Computed values

ZrSi3O8 [C2], at 9 GPa
functional: PBEsol
electron effective mass: 2.77 electron masses

CdZnW2O8 [P2], -1% biaxial strain in the (001) plane
functional: vdW-DF-cx
remark: doubtful
electron effective mass: 2.23 electron masses

TiZr2Pb3O9 [Amm2], -4.5% (100) biaxial strain, out-of-plane dimension fixed
functional: r²SCAN
electron effective mass: 1.27 electron masses

GaB2N2P [P3m1], at the lattice parameters of AlB2N2P
functional: PBEsol
electron effective mass: 0.42 electron masses

In3GaSe4 [P3m1], -2% biaxial strain in the (0001) plane
functional: LDA
electron effective mass: 0.08 electron masses

InGaPAs [I212121]
functional: PBEsol
electron effective mass: 0.03 electron masses

Föppl-structure lithium peroxide, +1.5% (0001) biaxial strain, out-of-plane dimension fixed
functional: r²SCAN
electron effective mass: 0.89 electron masses

GaSrLi3Te4 [P-43m]
functional: PW91
electron effective mass: 0.27 electron masses